First-principles data

free-standing HfO2(111) (cubic P-43m parent phase, thickness of 5 cation layers) (HF coverage of 1 per 44 Å² on each side) was studied in r2SCAN+rVV10 (remark: not checked against measurements; the film left that phase as it relaxed, and what it became depends on the search), where its excess stress per surface in the direction of the 7.16 Å cell edge (positive values tensile) equals 3.54 N/m, its surface excess stress per side of the slab, at right angles to the 7.16 Å cell axis (negative if compressive) equals 1.19 N/m and its per-face excess shear stress magnitude along the 7.16 Å cell vector equals 0.61 N/m.